1. La3Pt2(21-31) (space group #148): r2SCAN electron work function 2.88 eV
2. Li3Ca2 (space group #166): r2SCAN mean atomic volume 30.3 Å3/atom
3. wurtzite MgSe (space group #186): r2SCAN+rVV10 formation energy per atom -1.45 eV atom⁻¹ [experiment: MgSe (phase not stated): formation enthalpy = -65.2 kcal/mol, or -1.41 eV/atom (298 K)]
4. KAu2Sn(201) (space group #62): r2SCAN electron work function 3.47 eV
5. TiSn7O8(SO4)8 (space group P-1): G0W0 with spin-orbit coupling calculated E_gap 5.93 eV
6. Y2NiAlGe5(001) (space group #38), nonmagnetic calculation: r2SCAN surface energy γ 1.12 J/m^2
7. Ba2NbO4 (space group #139), nonmagnetic calculation: r2SCAN crystal density 6.36 g/cm³, crystal binding energy relative to isolated atoms 6.14 eV atom⁻¹, electronic DOS g(E_F) 0.393 per eV per atom
8. ZrAs (space group #109): r2SCAN net spin moment 0.00 μ_B/atom
9. Hf3Pd3Al2(100) (space group #12): r2SCAN electron work function 4.10 eV
10. RuTe7Se32 (space group #1): r2SCAN+rVV10 crystal density 4.76 g/cm³, decomposition energy (negative if stable) 136 meV/atom, crystal binding energy relative to isolated atoms 2.66 eV atom⁻¹
11. HfRh3B(221) (space group #221): PBEsol surface energy γ 2.58 J/m^2
12. ilmenite-type ZnTiO3 (space group #148): r2SCAN, of the electrons alone, at long wavelengths optical birefringence 0.225, index of refraction (n) 2.304
13. colquiriite-type LiCaGaF6: DD-r2SCANH with spin-orbit coupling offset of the lowest direct gap above the band gap computed with DD-r²SCANH 0.05 eV
14. La2NiAl6Si4 (space group #166): r2SCAN shear modulus of elasticity 53 GPa, Young's modulus 131 GPa
15. Fe3Ir8 (space group C2/m), (111) surface: r2SCAN electron work function 4.63 eV
16. CaPdPb(11-21) (space group #189): r2SCAN (remark: on the PdPb side of (11−21), with the saddle 0.48 eV below the gas) ΔE‡_diss from H2S(g) (r²SCAN) 0.00 eV